First-principles data

r²SCAN+rVV10 predicts that Y4Pd3Si in Pmm2 has a formation energy from the elements of -0.89 eV atom⁻¹.
r²SCAN+rVV10 gives tetragonal BaAgInSn2 (213) in #107 a surface energy σ of 0.77 J m⁻².